r2SCAN ΔSCF on HSE06 geometries run on SiO2/Si(111) interface, Si atom (bonded to 4 Si at 2.34 to 2.35 Å; 2.6 Å from the defect's centre; 1.3 Å into the Si from the interface) at interstitial H (charge -1; 3.0 Å into the Si from the interface) in a stack (remark: atoms' shifts narrowly missed their lab check; one small model of the interface; the frozen core made Si's shifts 12% too large in test molecules) finished: defect-induced shift in the Si 2p binding energy of the same atom = -0.59 eV